DFT results

1. In4Ga3AlSb8 [Cm], neutral In antisite on the Ga site (InGa) (site 2 of 3), 32-atom cell: HSE06 calculated widest gap near the Fermi level 0.332 eV, calculated gap between filled and empty levels 0.332 eV